First-principles data

According to r²SCAN-L, CdInAsS in #160 (uniaxial strain ε = +0.75% along [0001]) has an E(ε) − E(0) of 0.173 meV per atom and a uniaxial tensile stress (negative in compression) of 0.618 GPa.
According to DFT-PBEsol, TiRh<sub>4</sub> in #87 has a compression modulus of 261 GPa.
At the DFT-r2SCAN level, NbVMo<sub>2</sub> in #225 shows an elastic stiffness coefficient c<sub>44</sub> of 51.55 GPa, a ν<sub>VRH</sub> of 0.357, a speed of sound (longitudinal, polycrystalline) of 6.025 km/s, a polycrystalline transverse sound velocity of 2.844 km/s and a θ<sub>D</sub>^el of 381.9 K.
At the DFT-r2SCAN level, Sr<sub>3</sub>InPO<sub>3</sub> in #194 shows a calculated density of 3.891 g/cc, an average nearest-neighbor distance of 2.330 angstrom, a lattice parameter along the a axis of 6.082 angstrom, a c-axis lattice parameter of 12.16 angstrom and an average In-site bond length (3 nearest neighbors) of 1.947 angstrom.
At the r²SCAN+D3(BJ)-ATM level, Sr<sub>4</sub>TiSnO<sub>8</sub> in #12 shows a maximum zone-centre phonon frequency ω<sub>max</sub> of the modelled cell of 824.5 cm-1.
At the MACE-MPA-0 (machine-learned potential) level, TaHfInC in #164 shows an elastic stiffness coefficient c<sub>44</sub> of 85.65 GPa, a ν<sub>VRH</sub> of 0.261, a speed of sound (longitudinal, polycrystalline) of 4.880 km/s, a polycrystalline transverse sound velocity of 2.774 km/s and a θ<sub>D</sub>^el of 358.4 K.
According to DFT-PBEsol, CaIrO3-type MgGeO<sub>3</sub> (biaxially strained by -0.5% in the (100) plane) has a lowest zone-center optical phonon frequency (negative if imaginary) of 121.6 cm-1, a ⟨ε<sub>∞</sub>⟩ of 4.008 and a direction-averaged n(0) of 2.002. Experimentally, unstrained MgGeO3 (phase not stated) has a refractive index of 1.741 (at 589 nm, least principal value).
According to DFT-PBEsol, Hf2GaO in P63/mmc has an atomic volume of 15 Å^3/atom.
According to SCAN, LaPtIrP<sub>2</sub> in #119 has an E<sub>form</sub> of -1.0 eV atom⁻¹.
At the HSE06+D3(BJ) level, SbSBr in P3m1 (on the lattice of InSBr) shows a theoretical band gap of 1.7 eV. In experiments on unstrained SbSBr (Pnma), the band gap is 2.2 eV (single crystal, photoconductivity spectrum).
According to DFT-PBEsol, Sr<sub>3</sub>Zn in #123 has a phonon contribution to the basal-plane electrical resistivity at 300 K of 29.70 μΩ·cm, a ρ<sub>c</sub> (phonon-limited, 300 K) of 23.70 μΩ·cm, a λ<sub>ep</sub> of 0.237 and a mean free path of electrons at 300 K of 10.04 nm.
At the DFT-HSE06 level, Sc<sub>3</sub>WO in #221 shows a N(E) within ~0.2 eV of E<sub>F</sub> of 0.513 states/eV per atom.